compound; symmetry; case; method; remark; result
bare W(110); -; "reaction HfCl4 → HfCl3* + Cl* at a full inhibitor layer of benzaldehyde (bound by benzaldehyde → C7H5O* + ½ H2; 2.0 per nm²), 1.48 nm² cell"; optB88-vdW//r²SCAN+rVV10; "not checked against measurements; from a constrained structure, not a true saddle; the inhibitors move aside, over an unknown barrier"; "transition-state energy (relative to the separated reactants) -1.26 eV; activation barrier (from the adsorbed state) 0.04 eV; shift of the transition-state energy by the inhibitor (inhibited less uninhibited surface, each at its best site) 1.18 eV"
gaseous MoH2F⁺; -; quintet, rearranged, cation of: fluorodihydridomolybdenum; ωB97X-D3(BJ); -; "Hirshfeld charge on the Mo atom 1.07 e; Hirshfeld charge on each H atom 0.08 e; Hirshfeld charge on the F atom -0.23 e; Hirshfeld spin population on the Mo atom 3.73; Hirshfeld spin population on each H atom 0.05; Hirshfeld spin population on the F atom 0.17"
Ge–Si oxidation reaction between HO2⁻ and the Ge(SiH3)2F–SiH3 molecular cluster model of SiGe in aqueous solution; -; 3 further explicit waters, etchant at 1 mol/L, multistep oxidation; ωB97M-V/C-PCM//B3LYP-D4; this method missed its lab check; "Gibbs energy of the reactant complex relative to the separated reactants (25 °C) 6.9 kJ/mol; Gibbs energy of the first intermediate relative to the separated reactants (with the bond whole, 25 °C) -24.2 kJ/mol; Gibbs energy of the second transition state relative to the separated reactants (Ge-Si breaks, 25 °C) 3.4 kJ/mol; Gibbs energy of the second intermediate relative to the separated reactants (with the bond broken and nothing in its place, 25 °C) -28.8 kJ/mol; Gibbs energy of the third transition state relative to the separated reactants (Ge-O forms and O-O breaks, 25 °C) 4.8 kJ/mol; Gibbs energy of the product complex relative to the separated reactants (25 °C) -468.1 kJ/mol"
reaction GaFI2(g) → GaFI(g) + I(g); -; -; r²SCAN-D4//ωB97X-D3(BJ); not checked against measurements; bond dissociation energy at 0 K 2.80 eV
cubic Cs2AgAuCl6; Fm-3m; r2SCAN structure; r²SCAN + spin-orbit coupling; without dispersion, so weakly bound layers or chains may lie too far apart; mean Fermi velocity 5.92 ×10⁵ m/s
aqueous-phase reaction between CH3C(O)OOH and SiH2F(GeH3) forming CH3COOH and SiH2F(OGeH3); -; undissociated molecules at 1 mol/L in pure water, no explicit solvent; DLPNO-CCSD(T)/CBS//B3LYP-D4 plus ωB97M-V/SMD solvation; checked against only a few measurements; Gibbs energy of reaction at 25 °C -472.8 kJ/mol
reaction H2* → 2 H* on Si-terminated C54-TiSi2(111); -; -; harmonic transition-state theory on rev-vdW-DF2; "this method missed its lab check on barriers; DFT didn't follow the whole path"; "log10 of the forward rate constant in s⁻¹ (200 °C) 7.7; log10 of the forward rate constant in s⁻¹ (300 °C) 7.9; log10 of the forward rate constant in s⁻¹ (400 °C) 8.1; log10 of the backward rate constant in s⁻¹ (300 °C, per site at unit coverages) 7.5; log10 of the reaction probability per collision from the gas (300 °C) -3.3"
gaseous Rh(C2H4); -; name: (ethylene)rhodium; ωB97X-D3(BJ); -; "zero-point energy 1.438 eV; lowest harmonic wavenumber 419 cm-1; highest harmonic wavenumber 3199 cm-1"
3C-SiC (space group F-43m) doped with 1.5×10²¹ cm⁻³ P occupying 3.12% of the Si sites; -; periodic array of neutral dopants, at the undoped r2SCAN lattice, no spin-orbit coupling; DFT (r2SCAN); the same calculation in HSE06 missed its lab check; "optical effective mass (undoped host with as many electrons in rigid bands) 0.372 m_e; unscreened plasma energy (undoped host with as many electrons in rigid bands) 2.37 eV"
amorphous SiO2 with 4.1 OH per nm²; -; "methoxo(methyl)bis(methylcyclopentadienyl)hafnium adsorbed on a full inhibitor layer of trimethoxy(propyl)silane (bound by Si(nPr)(OMe)3 + H* → SiC5H13O2* + CH4O; 2.8 per nm²), less one molecule per cell,, 1.45 nm² cell"; transition-state theory on optB88-vdW//r²SCAN+rVV10; "not checked against measurements; one patch of a glass that a learned potential made; the slab has a lower form; with estimated vibrations"; "Arrhenius activation energy of molecular desorption (250 °C) 1.09 eV; log10 of the rate constant of molecular desorption in s⁻¹ (150 °C) 5.8; log10 of the rate constant of molecular desorption in s⁻¹ (250 °C) 8.3; log10 of the rate constant of molecular desorption in s⁻¹ (350 °C) 9.9"
alpha-gallia; -; fluorine substitutional on oxygen (FO), charge +1; DFT (r2SCAN); -; displacement of F from the lattice site 0.13 Å
hydroxylated α-Al2O3(0001) surface with 15.3 bridging OH groups per nm²; -; "band of the O-H stretch of hydrogen-bonded OH bonded to two Al (the higher in wavenumber of 2 such; one mode per cell) at the reacting site after the step O-H* + Hf(OMe)4 → O-Hf(OMe)3* + MeOH, 1.4 nm² cell"; DFT (PBEsol); "not checked against measurements; the product may have lower forms"; infrared intensity (per cell, field normal to the surface) 330 km/mol
Ta(CH3O)3N* dissociation into Ta(CH3O)2N* + CH3O* on the nitrogen-terminated (10-11) surface of ε-TaN; -; -; r²SCAN+rVV10//rev-vdW-DF2; the same calculation in rev-vdW-DF2 missed its lab check; activation barrier from the adsorbed reactant 0.47 eV
H-terminated Si(100)-(2×1), one H per dimer atom; -; "etch step H(g) → H (on its neighbour Ge), with the surface's Si-Ge parted (the first reaction of H• near the Si-Ge back bond of (*Ge)2(*GeH)SiH; Ge in place of three of the site's Si neighbours), 1.18 nm² cell"; r²SCAN+rVV10; not checked against measurements; reaction energy (from the separated reactants to the product) -0.88 eV
clean Si0.5Ge0.5(001)-2×1; -; "band of the rock of SiH3 bonded to Si (mixed with the motion of the slab's own bonds; 2 modes per cell) at the reacting site after the step SiH4(g) → SiH3* + H* (at the two atoms of one dimer (bare Si and bare Si)), 2.5 nm² cell"; r²SCAN+rVV10; the product may have lower forms; "harmonic wavenumber of the band's lowest mode 517 cm-1; harmonic wavenumber of the band's highest mode 523 cm-1"
free pair of neutral beryllium and scandium atoms; -; lowest electronic state found, head-on collision, by centre-of-mass energy; scalar-relativistic MP2; "not checked against measurements; less sure, as one determinant describes the pair poorly"; "distance of closest approach (at 1 eV) 2.114 Å; distance of closest approach (at 3 eV) 1.668 Å; distance of closest approach (at 10 eV) 1.233 Å"
an isolated pair of neutral Si and Kr atoms; -; lowest electronic state found; scalar-relativistic r²SCAN; -; "energy of the next electron configuration found above the lowest (0.9 Å apart) 0.60 eV; energy of the next electron configuration found above the lowest (2.8 Å apart) 0.78 eV"
aqueous-phase attack of the NH2O⁻ ion that cleaves the Si–N bond of Si(OH)3-NHSiH3 (a cluster representing silicon nitride); -; 3 further explicit waters, etchant at 1 mol/L, associative path; ωB97M-V/C-PCM//B3LYP-D4; "this method missed its lab check; the change with temperature is unreliable; ωB97M-V's Si-N barriers are far below those from measured etch rates"; log10 of the Eyring rate per bond in s⁻¹ (80 °C, 1 mol/L of etchant) 3.7
reaction Rh(hfac)* + H* → Rh* + Hhfac* on Rh(111); -; Hhfac: hexafluoroacetylacetone (enol), hfac: hexafluoroacetylacetonate; rev-vdW-DF2; "the saddle is only one stage's, and another may be higher; DFT didn't follow the whole path"; "Rh-O distance in the transition state (breaking bond) 2.11 Å; O-H distance in the transition state (forming bond) 1.47 Å; magnitude of the transition state's imaginary frequency (rigid slab) 764 cm-1; net Bader charge on the adsorbate in the transition state -0.45 e; zero-point correction to the forward barrier -0.05 eV"
HfZrO4; Pc; C on O's site, polar orthorhombic phase, Hf and Zr in alternate (001) planes, charge +2, on the O site with 2 Hf at 2.12 to 2.24 Å and 2 Zr at 2.15 to 2.26 Å, atom: Hf with 6 O at 2.03 to 2.27 Å and 1 C at 2.18 Å, 2.2 Å from the defect; DFT (r2SCAN); -; "Bader charge of Hf (ground state) 2.50 e; change in the Bader charge of Hf (from the perfect crystal) -0.16 e"
amorphous InGaZnO4 of low density (5.24 g/cm³); -; "O atom (bonded to 2 Ga and 1 Zn; 3.30 Å from the defect) at interstitial H (charge -1; as H on metal; nearest metals Zn at 1.6 Å, In at 2.0 Å, Ga at 2.9 Å, Ga at 3.1 Å and In at 3.3 Å)"; HSE06 on r²SCAN geometries; "such values missed their lab check; a learned potential made the glass; usually not the lowest form at this charge"; quadrupole coupling C_Q of ¹⁷O 5.92 MHz
reaction Ti(N(CH3)2)2(Cp)* → Ti(N(CH3)2)2* + (Cp)* on N/Ti-terminated TiN(100); -; -; RPBE//rev-vdW-DF2; this method puts whole depositions too far uphill; reaction energy (each species adsorbed separately) 0.72 eV
clean Co(0001) surface; -; reaction WF6 → WF5* + F*, 0.84 nm² cell, gas at 10 Pa; transition-state theory on r²SCAN+rVV10; "this method missed its lab check on sticking probabilities; a higher saddle may lie on the way; the product can fall back, so it assumes a further step that takes 1 s"; "log10 of the net rate per site in s⁻¹, ignoring competing reactions (150 °C) 1.8; log10 of the net rate per site in s⁻¹, ignoring competing reactions (250 °C) -1.0; log10 of the net rate per site in s⁻¹, ignoring competing reactions (350 °C) -2.9; log10 of the net rate per site in s⁻¹, ignoring competing reactions (450 °C) -4.3"
an isolated pair of neutral F and Te atoms; -; lowest electronic state found, classical scattering by the repulsive part of the potential, by centre-of-mass energy; scalar-relativistic Hartree-Fock; not checked against measurements; "momentum-transfer cross section (at 100 eV) 3.29 Å²; momentum-transfer cross section (at 300 eV) 2.00 Å²; momentum-transfer cross section (at 1000 eV) 0.973 Å²; momentum-transfer cross section (at 3000 eV) 0.451 Å²"
gaseous CH2NH; -; 10 Pa in 100 Pa of N2; unimolecular rate theory on ωB97M-V//PBE0-D3(BJ); this method missed its lab check on main-group rates; "log10 of an upper bound on the total one-step unimolecular decomposition rate in s⁻¹ (100 °C) -38.0; log10 of an upper bound on the total one-step unimolecular decomposition rate in s⁻¹ (200 °C) -27.4; log10 of an upper bound on the total one-step unimolecular decomposition rate in s⁻¹ (300 °C) -20.4; log10 of an upper bound on the total one-step unimolecular decomposition rate in s⁻¹ (400 °C) -15.6"
the gas-phase reaction Al(CH3CH(CH3)O)(CH3)2 + Si(NH2)(OSiH3)3 → Al(NHSi(OSiH3)3)(CH3CH(CH3)O)(CH3) + CH4; -; "second reactant: a molecular model of an amino group on oxide; surface modeled: silicon oxynitride"; transition-state theory with Eckart tunneling on ωB97M-V//ωB97X-D3(BJ); "not checked against measurements; overstated, as the saddle lies below the reactants"; "log10 of the reaction probability per collision (100 °C, high-pressure limit) -9.6; log10 of the reaction probability per collision (200 °C, high-pressure limit) -9.5; log10 of the reaction probability per collision (300 °C, high-pressure limit) -9.4; log10 of the reaction probability per collision (400 °C, high-pressure limit) -9.3"
gas-phase reaction Mo(O)Et4 → Mo(O)HEt3 + C2H4; -; -; ωB97M-V//PBE0-D3(BJ); not checked against measurements; "reaction enthalpy at 298 K 64.5 kJ/mol; Gibbs energy of reaction at 298 K and 1 bar 18 kJ/mol; Gibbs energy of reaction at 500 K and 1 bar -14 kJ/mol; Gibbs energy of reaction at 700 K and 1 bar -45 kJ/mol"
amorphous Si3N4 with 4.3 NH2 and 4.3 NH per 100 Å² of surface; -; "reaction Mo(CO)6 → Mo(CO)5* + CO at a full inhibitor layer of 1,2,4-triazole (bound by triazole + NH2* → C2H2N3* + NH3; 3.4 per nm²), 1.16 nm² cell"; optB88-vdW//r²SCAN+rVV10; "not checked against measurements; its edge-sharing tetrahedra may be unusually reactive; one patch of a glass that a learned potential made; the slab has a lower form"; "transition-state energy (relative to the separated reactants) 0.94 eV; activation barrier (from the adsorbed state) 1.74 eV; shift of the transition-state energy by the inhibitor (inhibited less uninhibited surface, each at its best site) 0.51 eV; reaction energy (from the separated reactants to the adsorbed products) 0.70 eV; reaction energy (from the separated reactants to the separated products) 0.88 eV"
Si3H8* + Br* → SiH3SiH2SiH2* + HBr* on Si-terminated Mo3Si(110); -; -; harmonic transition-state theory on RPBE//rev-vdW-DF2; an adsorbate has partly split; log10 of the backward rate constant in s⁻¹ (300 °C, per site at unit coverages) 8.9
gas-phase reaction Si(NH2)3(NMe2) → Si(NH2)3 + NMe2; -; -; a collision-limit estimate on ωB97M-V//PBE0-D3(BJ); not checked against measurements; "log10 of an upper bound on the high-pressure rate constant in s⁻¹ (200 °C) -25.9; log10 of an upper bound on the high-pressure rate constant in s⁻¹ (300 °C) -17.8; log10 of an upper bound on the high-pressure rate constant in s⁻¹ (400 °C) -12.2"
PtAl; P213; free-standing 1.71 nm thick (100) film, 14 atomic layers, both faces Al/Pt-terminated and cut 0.92 Å above the next Al/Pt layer; DFT (r2SCAN); -; "relaxed interlayer spacing (layers 1 and 2 from the top) 0.728 Å; relaxed interlayer spacing (layers 2 and 3 from the top) 1.618 Å; relaxed interlayer spacing (layers 3 and 4 from the top) 0.858 Å"
aqueous cleavage of the Ge-H bond of GeH(GeH3)2-H (a cluster model of germanium) by HF with H3O⁺; -; 3 further explicit waters, etchant at 1 mol/L, its parts already together, direct path with no adduct; LC-ωPBE-D3(BJ)/SMD//B3LYP-D4; this method missed its lab check; "Gibbs energy of the reactant complex relative to the separated reactants (25 °C) 26.4 kJ/mol; Gibbs energy of the transition state relative to the separated reactants (Ge-F forms, Ge-H breaks and 3 H transfers, 25 °C) 135.3 kJ/mol; Gibbs energy of the product complex relative to the separated reactants (25 °C) 15.5 kJ/mol"